Computed values

formula, symmetry, case, method, remark, result
TiC/AlN/GaN stack at +0% strain with a 10-ML-thick barrier and In in monolayer 4 of the channel, -, -, PBE, planes in order from the GaN, sheet concentration Ns 10.3 10¹²/cm²; average barrier height 2.24 eV; smallest buckling of any nitride plane 0.58 Å; depth of the 2DEG in the channel 8.06 Å; subband splitting energy 0.979 eV
delafossite silver aluminate, R-3m, (01-12) surface plane, r2SCAN+rVV10, -, surface energy σ 1.22 J/m²
CuCrVO7, P1, -, r2SCAN+U, -, magnetization M 0.00 μ_B/atom
LuPdPb, F-43m, -, r2SCAN+rVV10, -, atomic volume 23.6 Å^3/atom
dimer-reconstructed HO–Si(NH)–S–Si–OH surface (strain: −1%), -, -, GGA-PBE, -, energy cost of strain and steric crowding 1.00 eV per dimer; ionization energy (IE) 4.62 eV
LaCuGaGe2, I4mm, -, LDA, -, calculated Eg 0.00 eV
Y2Ni2I, P-6m2, -, r2SCAN+rVV10, -, area-averaged γ of the equilibrium crystal shape (ECS) 0.90 J/m²; area fraction of the dominant facet family in the Wulff shape 44 %; flatness of the Wulff polyhedron 2.17; elongation of the equilibrium crystal shape 1; particle sphericity from the Wulff construction 0.85
TlZrSe2, P-3m1, "(0001) surface plane, different surface termination", r2SCAN+rVV10, -, surface energy σ 0.43 J/m²